At the HSE06 level, B on Si's site next to interstitial Li in alpha-quartz SiO2 (P3221) (charge +1, spin 1/2, about C1 symmetry, nucleus: O with 2 Si at 1.60 to 1.62 Å, 2.61 Å from the atom with the most spin) shows a principal ¹⁷O hyperfine value (smallest in size) of -0.18 MHz, a principal ¹⁷O hyperfine value (middle in size) of 0.28 MHz, a principal ¹⁷O hyperfine value (largest in size) of -11.0 MHz and a core-polarization part of the isotropic ¹⁷O hyperfine coupling of 2.69 MHz.
According to HSE06, Mn on Hf's site in HfZrO4 (Pc) (polar orthorhombic phase, Hf and Zr in alternate (001) planes, charge -1, spin 2, about C1 symmetry, nucleus: O with 1 Mn at 1.97 Å, 1 Hf at 2.07 Å and 1 Zr at 2.20 Å, 1.97 Å from the atom with the most spin) has a principal ¹⁷O hyperfine value (smallest in size) of -1.30 MHz, a principal ¹⁷O hyperfine value (middle in size) of -2.26 MHz, a principal ¹⁷O hyperfine value (largest in size) of 4.25 MHz and a core-polarization part of the isotropic ¹⁷O hyperfine coupling of -0.91 MHz.